TM predicts that Hf₂TaSe₃Te₃ (P3m1) (remark: doubtful: it includes the strain energy of another functional's geometry) has a formation energy of -0.9 eV per atom.

HSE06 gives HfZr₂Pt₂NiAl₃ (Cm) (remark: doubtful: it includes the strain energy of another functional's geometry) a formation energy of -1.0 eV per atom.

LDA gives ZnIn₂GeN₄ (I-42m) an elastic constant C33 of 209.0 GPa, an elastic constant C44 of 100.4 GPa, a Poisson's ratio (Hill average) of 0.310, a longitudinal speed of sound in a polycrystal of 6.109 km/s, a transverse speed of sound in a polycrystal of 3.203 km/s and an elastic Debye temperature of 452.3 K.

HSEsol predicts that C₁₄H₁₄N₄O₄ (P-1) (external pressure of 2 GPa) has a computed band gap of 3.0 eV.

HSE06 gives ZnCuAg₃ (Cm) (in the unit cell of ZnAuAg₃) a computed band gap of 0.0 eV.

GGA-PBEsol predicts that NdCuAl (P-62m) has a volume of 19 Å³ per atom.

GGA-PBEsol predicts that Mn₂NiAl₂B₂ (Cmmm) has a net magnetic moment of 0.0 μB per atom.

r²SCAN gives ScTaO4 (P21) (+1.5% shear strain between [100] and [010]) a computed smallest direct gap of 3.659 eV.

HSE06 predicts that AuCuO2 (R-3m) has a formation energy of 0.2 eV per atom.

rSCAN gives In₄NP₂Sb (P3m1) (P3m1 chemical order, 40% hetero-pairs) a density of states within about 0.4 eV of the Fermi level of 0.102 states/eV per atom.

r²SCAN gives KHgBr₃ (Pm-3m) a density of 4.650 g/cm³, a mean distance to the nearest neighbour of 3.006 Å, a lattice constant a of 5.553 Å and a mean distance from the Br site to its 2 nearest neighbours of 2.776 Å.

r2SCAN+D3(BJ) predicts that neon (Ne) (Fm-3m) has a mean electron effective mass of 0.76 electron masses. In experiments on Ne (solid, Fm-3m), the electron mass is 0.5 m_e (from Wannier series of CH3I impurity, impurity exciton spectra).

HSE06+D3 gives C₆H₈N₁₀O₁₀ (P-1) (-0.5% (001) biaxial strain) a longest distance from H to its first shell of neighbours of 1.028 Å and a strain normal to the (001) plane of 0.334 %.

GGA-PBEsol predicts that TaNb2CrN4 (R3m) has a density of states within about 0.2 eV of the Fermi level of 0.420 states/eV per atom, a spin polarisation near the Fermi level of -43.45 % and a largest spin moment on one atom of 0.671 μB.

r²SCAN predicts that SnZn4O5 (Immm) has a density of states within about 0.2 eV of the Fermi level of 0.026 states/eV per atom.

r²SCAN predicts that Ti₄AuAsC₂ (P-6m2) has a formation energy of -0.9 eV per atom.